With G0W0@ωB97X-D3(BJ)//ωB97X-D3(BJ), we obtain for gaseous GeBr3 (name: tribromogermyl radical) (remark: not checked against measurements) a binding energy of occupied level 13 (counted from the highest, with levels of like energy grouped) of 25.0 eV.

Calculations on a C-on-N substitution next to a Ga-on-Al substitution in wurtzite AlN (P63mc, no. 186) (charge +1, spin 1, about C1 symmetry, nucleus: N with 4 Al at 1.85 to 1.93 Å, 3.14 Å from the atom with the most spin) with hybrid DFT (HSE06) yield a net p spin on the atom (in its PAW sphere) of 0.042 electrons.

With r2SCAN on HSE06 geometries, we obtain for a Be-on-B substitution next to the B vacancy in hexagonal BN (at the measured lattice, charge -1, spin 1/2, about C1 symmetry, nucleus: B with 3 N at 1.39 to 1.45 Å, 1.39 Å from the atom with the most spin) (remark: in a test radical the isotropic part was over 25% off the all-electron value) an isotropic ¹¹B hyperfine coupling a of -19.1 MHz and an axial ¹¹B hyperfine coupling b (A∥ = a + 2b) of 6.67 MHz.

With PBEsol on r2SCAN geometries, we obtain for interstitial Ni in Ta5N6 (P63/mcm) (remark: not checked against measurements) a solution energy (against bulk Ni) of 2.25 eV.

Calculations on a surface O atom (bonded to Ta, and to Zr of the adsorbate; accepting an H bond from O; 1.2 Å below the adsorbate-free surface's top heavy atom) beside the adsorbed product of the step O-H* + Zr(NMe2)4 → O-Zr(NMe2)3* + HNMe2 on amorphous Ta2O5 with 4.7 OH per nm² (coverage 0.79 per nm²) with r2SCAN on r2SCAN+rVV10 geometries (remark: one small patch, and a learned potential made the glass; the surface is metastable, as it has a lower form; the product may have lower forms) yield a Bader charge of O (ground state) of -1.22 e and a Bader charge of O (with the core hole, counting its charge) of -0.75 e.

With ωB97X-D3(BJ), we obtain for the gas-phase protolysis MnCp2 + HI → MnCpI + CpH (remark: a ground state's spin is unsure) a reaction entropy at 298 K and 1 bar of 14.0 J/(mol K) and a zero-point contribution to the reaction enthalpy of 15.1 kJ/mol.

Calculations on an ordered monolayer of the amine C10H6F17N (R-NH2 → RNH2*, R = 1H,1H,2H,2H-perfluorodecyl) on bare rutile TiO2(110) (3.49 molecules per nm², 2 per cell) with r2SCAN+rVV10 on rev-vdW-DF2 geometries (remark: this kind of calculation missed its lab check; sensitive to the slab's thickness; such changes were mostly too negative) yield a change in work function on coating (the step in the vacuum level, with no band bending) of -0.77 eV.

With HSE06 on r2SCAN+rVV10 geometries, we obtain for non-polar orthorhombic (Pbcn) HfO2 with La on 6.25% of the cation sites and Nb on 6.25% of the cation sites (clamped to the polar phase's (001) plane at -2% biaxial strain, in its own lowest orientation, one quasi-random Hf28La2Nb2O64 cell) (remark: not checked against measurements) a highest filled level relative to the polar Pca21 film's (aligned at the anions) of -0.32 eV and a lowest empty level relative to the polar Pca21 film's (aligned at the anions) of 0.09 eV.

With HSE06 (partly with r2SCAN force constants) + T-matrix and Boltzmann transport, we obtain for a H-on-O substitution in corundum (Al2O3) (defect charge -2, 1 unpaired spin, H shifted off its lattice site, akin to an interstitial-vacancy complex, no phonon scattering by electrons or holes, 1E20 defects/cc, mean over crystal directions) (remark: the same calculation in r2SCAN missed its lab check on dopants that give free carriers; the defect's scattering is probably a little low; leaves out scattering by the defect's spin or reorientation) a reduction of the lattice thermal conductivity at 300 K of 34 % and an added thermal resistivity at 300 K of 14 m K/kW.

Calculations on polar o-Hf0.5Zr0.5O2 co-doped on the cation sublattice with Sc (12.5%) and W (6.25%) (cell relaxed to zero stress, single Hf13Zr13Sc4W2O64 SQS, all units switched together through Pbcm, oxygen penetrating the cation planes) with r2SCAN+rVV10 yield a mean travel of the anions relative to the cations of 0.719 Å and an effective charge of an anion over its travel of -2.05 e.

Calculations on Mg3 cluster on Ta(110) (most stable cluster geometry obtained, surface reaction not included) with RPBE (remark: the same calculation in r2SCAN+rVV10 missed its lab check) yield a binding energy per atom against isolated adatoms (positive if bound) of -0.02 eV, an energy to detach one atom as an isolated adatom of -0.04 eV, an energy per atom relative to the bulk metal of -0.36 eV and a binding energy per atom against free atoms (positive if bound) of 1.69 eV.

Calculations on B3-type AlN with cation-site occupancies of 12.5% Li and 25% Hf (σ = 0, single SQS configuration, Al30Hf12Li6N48) with DFT (r2SCAN) (remark: not checked against measurements) yield an energy relative to the wurtzite phase of 148.2 meV per formula unit.

With HSE06 on r2SCAN geometries, we obtain for an O atom (of a hydroxyl; neighbours Ga at 1.86 Å (which has 4 O), Ga at 1.89 Å (4 O); H at 1.001 Å; 1.0 Å from the defect) at an O vacancy holding two H (charge +2; as one H on metal and a hydroxyl; the missing O was bonded to 3 Ga; nearest metals Ga at 1.6 Å, Ga at 2.6 Å, Ga at 3.0 Å, Ga at 3.3 Å and Ga at 3.3 Å) in amorphous Ga-Zn mixed oxide with a molar Ga-to-Zn ratio of 5:1 (remark: such values missed their lab check; a learned potential made the glass) a quadrupole coupling C_Q of ¹⁷O of 5.42 MHz and a field-gradient asymmetry η of 0.52.

Calculations on an O atom (bonded to 3 In and 1 Ga at 1.98 to 2.19 Å) in amorphous In-Ga mixed oxide with a molar In-to-Ga ratio of 2:1 (non-defective cell, melt-quench realization 5) with LAK on r2SCAN geometries (remark: such values missed their lab check; a learned potential made the glass) yield a quadrupole coupling C_Q of ¹⁷O of -2.06 MHz.

With DFT (r2SCAN), we obtain for a free-standing 0.99 nm diameter [110] nanowire of OsAl (Pm-3m) (24 atoms per repeat, as Al12Os12, 300 K, current along the wire, by projection on atomic spheres) (remark: partly reconstructed from the ideal cut; very sensitive to the Fermi level) a share of the ballistic conductance (on the undercoordinated atoms) of 92.0 %.

Calculations on a Cd-on-Ga substitution next to H in an interstitial position in wurtzite GaN (P63mc, no. 186) (charge 0, atom: N with 3 Ga at 1.90 to 1.91 Å and 1 Cd at 2.16 Å, 2.2 Å from the defect) with DFT (r2SCAN) yield a Bader charge of N (ground state) of -1.58 e and a change in the Bader charge of N (from the perfect crystal) of 0.03 e.